{"compound": "surface-hydroxylated hexagonal La2O3(0001) with a rearranged, OH-bearing structure, after replacement of 7.5 × 10¹⁴ OH/cm² with Cl", "system": "reaction OH(surface) + HCl(g) → Cl(surface) + H2O(g), in-plane supercell area: 1.20 nm2", "method": "RPBE//r2SCAN+rVV10", "remark": "not checked against measurements; a rebuilt layer, which a real surface needn't reach", "ΔEr averaged over coverage from 0 to this value [eV]": -0.62, "mean differential reaction energy over the coverage step from 5.0 per nm² to this coverage [eV]": -0.21}
{"compound": "clean GaAs(001)-β2(2×4)", "system": "reaction GaCl3(g) → GaCl2* + Cl* (dissociative adsorption) at the two atoms of one dimer (bare As and bare As), upper dimer, 2.55 nm² supercell", "method": "transition-state theory on ωB97M-V//r2SCAN+rVV10", "remark": "r2SCAN+rVV10 missed its lab check on barriers", "common logarithm of the barrier-crossing frequency per free site, in s⁻¹, from the gas at 1 Torr and 550 °C": -6.2, "common logarithm of the barrier-crossing frequency per free site, in s⁻¹, from the gas at 1 Torr and 700 °C": -4.8, "log10 k (s⁻¹) for barrier crossing from the adsorbed state, 400 °C": -8.5, "log10 k (s⁻¹) for barrier crossing from the adsorbed state, 550 °C": -4.5, "log10 k (s⁻¹) for barrier crossing from the adsorbed state, 700 °C": -1.7}
{"compound": "free-standing (100) slab of monoclinic (P21/c) Hf0.5Zr0.5O2 with 6 cation layers", "system": "alternating Hf and Zr planes, 2 H2O adsorbed per 27 Å² cell on each surface", "method": "HSE06 on r2SCAN+rVV10 geometries", "remark": "not checked against measurements; sensitive to the arrangement of H; the k-mesh can miss a band edge", "E_vac − E_CBM(bulk) averaged over both faces [eV]": 2.15}
{"compound": "CoSi2", "space_group": "Fm-3m", "system": "free-standing 0.71 nm thick (100) film, 5 atomic layers, both faces Si-terminated, with 7.1 N atoms/nm² adsorbed in an ordered layer on the top face, 300 K, current along [001]", "method": "PBEsol on rescaled r2SCAN geometries", "remark": "not checked against measurements", "G_ball/W (ΔEF = -0.2 eV) [G₀/nm]": 5.40, "G_ball/W (ΔEF = -0.1 eV) [G₀/nm]": 5.01, "G_ball/W (ΔEF = +0.1 eV) [G₀/nm]": 4.88, "G_ball/W (ΔEF = +0.2 eV) [G₀/nm]": 4.94}
{"compound": "Ne + Rh system (two neutral atoms in free space)", "system": "lowest-energy state found, classical scattering from the repulsive branch, as a function of c.m. collision energy", "method": "scalar-relativistic MP2", "remark": "not checked against measurements; less sure, as one determinant describes the pair poorly", "cross section for momentum transfer at an energy of 100 eV [Å²]": 3.15, "cross section for momentum transfer at an energy of 300 eV [Å²]": 1.84, "cross section for momentum transfer at an energy of 1000 eV [Å²]": 0.926, "cross section for momentum transfer at an energy of 3000 eV [Å²]": 0.436}
{"compound": "the fcc Ir(111) / about 5 Å of melt-quenched TiN / fcc Ir(111) junction", "system": "the lowest in energy of 3 small samples, listed from the bottom up, close-packed rows parallel, the two leads aligned", "method": "PBEsol + Landauer transport", "remark": "the same calculation in r2SCAN missed its lab check on sharp joins of pure metals; a learned potential made the glass; the film has reacted with the leads", "Sharvin-corrected specific resistance [fΩ m²]": 3.01, "mean reflection coefficient for electrons [%]": 85.3, "Landauer conductance per unit cross-sectional area [×10¹⁵ S/m²]": 0.2834}
{"compound": "InGaZnO4 (amorphous, low density, 4.75 g/cm³)", "system": "24 Ga atoms, quenched sample no. 6, free of defects", "method": "LAK on r2SCAN geometries", "remark": "such values missed their lab check; a learned potential made the glass", "all-site mean magnitude of C_Q (eQV_zz/h) for ⁷¹Ga [MHz]": 17.7, "mean gallium-71 quadrupolar coupling magnitude C_Q for the 22 atoms with 4 oxygen nearest neighbours [MHz]": 18.0}
{"compound": "dissociation of Si(CH3)3(OC(CH3)(CHC(CH3)(O)))* into acac* and Si(CH3)3* on the Ir(111) surface", "system": "acac: acetylacetonate", "method": "RPBE//rev-vdW-DF2", "ETS − E(gas-phase reactant) [eV]": 1.66}
{"compound": "In-Ga-O in the amorphous phase (In:Ga at. ratio 2:1)", "system": "hydroxyl's O at interstitial H (charge +1)", "method": "HSE06 ΔSCF on r2SCAN geometries", "remark": "a learned potential made the glass; without the cell's charged background, about 0.2 eV higher per unit of positive charge; some sites include a lasting rearrangement of the glass", "mean O 1s core-level binding-energy shift over 8 sites (relative to the O mean in the defect-free film) [eV]": 1.58, "lowest of 8 site-resolved oxygen 1s binding-energy shifts, with the oxygen mean in the defect-free film taken as zero [eV]": 1.10, "maximum ΔEB(O 1s) over 8 sites, referenced to the mean for O in the defect-free film [eV]": 2.09, "average O 1s chemical shift for oxygen bonded to 3 In (3 sites, relative to the mean oxygen binding energy in the defect-free film) [eV]": 1.63, "O 1s XPS binding energy shift from the oxygen average of the defect-free film, mean of the 3 sites coordinated to 1 In and 2 Ga [eV]": 1.81}
{"compound": "trimethyl(pyrrolidino)silane adsorbed on bare α-MoO3(010)", "system": "coverage 0.77 per nm², reacted: its Si on 1 O, rearranged, and in the adsorbate 1 Si-C bond opened and 1 C-N bond formed", "method": "RPBE-D3//r2SCAN+rVV10", "remark": "not checked against measurements; electrons probably enter the slab's conduction band, so it's sensitive to the cell and method; other products may be lower", "reactive adsorption energy E_ads vs. gas-phase adsorbate (more negative = stronger binding) [eV]": -2.06}
{"compound": "hexagonal Cs7O", "space_group": "P-6m2", "system": "r²SCAN geometry", "method": "PBEsol + Boltzmann transport with a constant relaxation time", "remark": "the same calculation in r2SCAN missed its lab check on Hall coefficients for a constant mean free path", "normal Hall coefficient at 295 K (low field along a, negative for n-type conduction) [×10⁻¹⁰ m³/C]": -22.9, "ordinary Hall coefficient R0 in the low-field limit (T = 295 K, H ∥ c, negative for electrons) [×10⁻¹⁰ m³/C]": -7.15, "ordinary RH at 295 K (low-field limit, directional average, negative if electron-like) [×10⁻¹⁰ m³/C]": -17.7}
{"compound": "amorphous Si3N4 (NH2: 4.3 nm⁻², NH: 4.3 nm⁻²)", "system": "C atom (bonded to H, O and C, and to N of the surface) of intact adsorbed MeCHO, adsorption density 0.86 nm⁻²", "method": "r2SCAN on r2SCAN+rVV10 geometries", "remark": "one small patch, and a learned potential made the glass; the surface is metastable, as it has a lower form; at best metastable, as a reacted form is lower", "net Bader charge of the carbon atom in the ground state [e]": 0.82, "Bader charge of C with the core hole (hole charge included) [e]": -0.25, "number of electrons gained by the adsorbate on core-hole formation from Bader analysis, which overestimates the charge transfer": 0.64}
{"compound": "α-cristobalite SiO2(101) with 4.9 Si-CH3 per nm²", "system": "C atom (bonded to 3 H and Al; one of 2 alike) of intact adsorbed AlMe2Cl, coverage 0.61 per nm²", "method": "HSE06 ΔSCF on r2SCAN+rVV10 geometries", "remark": "its lab check passed, but had no case like this", "C 1s core-level binding energy (CLBE, from the surface's pre-adsorption vacuum level, aligned to one measured peak) [eV]": 288.02}
{"compound": "C-type Y2O3", "system": "H interstitial defect, charge +1, atom: Y with 6 O at 2.17 to 2.68 Å, 3.7 Å from the defect", "method": "DFT (r2SCAN)", "net Bader charge on Y in the ground state [e]": 2.20, "Bader charge difference Δq of Y (defective minus pristine crystal) [e]": 0.00}
{"compound": "bond-breaking step that turns adsorbed HCN into adsorbed CN plus hydrogen adatom on Al/Rh-terminated RhAl(110)", "method": "RPBE//rev-vdW-DF2", "remark": "not checked against measurements", "reaction energy with each species adsorbed separately [eV]": -0.27}
{"compound": "clean Rh(111)", "system": "Si atom (bonded to 2 N and 2 C) of intact adsorbed SiMe2(NMe2)2, adsorption density 1.01 nm⁻²", "method": "r2SCAN ΔSCF on r2SCAN+rVV10 geometries", "remark": "its lab check passed, but had no case like this; the hole is probably overscreened in this small cell", "binding energy of the Si 2p3/2 photoemission line (zero at the Fermi level, calibrated using one measured line) [eV]": 101.88}